Na on 1L 1T-HfS2 (one adsorbed atom) was studied in rev-vdW-DF2 (remark: the same calculation in r2SCAN+rVV10 missed its lab check on barriers), where its hopping diffusion barrier in the easiest direction equals 0.123 eV.
R3m InGaZnO4 with Zr substituted for 4% of the In atoms (4.9×10²⁰ cm⁻³) (non-SOC calculation, crystal with distinct Ga and Zn layers, ordered array of charge-neutral dopants, undoped lattice constants from r2SCAN) was studied in DFT-r2SCAN (remark: not checked against measurements), where its Fermi level above the conduction band edge equals 0.775 eV.
Within DFT-r2SCAN, antipolar orthorhombic (Pbca) ZrO2 with N on 3.12% of the anion sites and compensating vacancies on 1.56% of the O sites (clamped to the polar phase's (111) plane at 0% biaxial strain, in its own lowest orientation, Zr32O61N2 cell) (remark: not checked against measurements) is found to have an energy relative to the polar Pca21 film of -7.2 meV per formula unit.
The reaction NiI* + Cl* → NiClI(g) at the added Ni atom (originally bonded to 4 Cl) on (10-14) NiCl2 with one additional NiCl2 unit (surface area of 1.44 nm² per cell) was studied in rev-vdW-DF2//r2SCAN+rVV10 (remark: not checked against measurements; its electronic state is in doubt), where its desorption energy of the etch product equals 1.17 eV.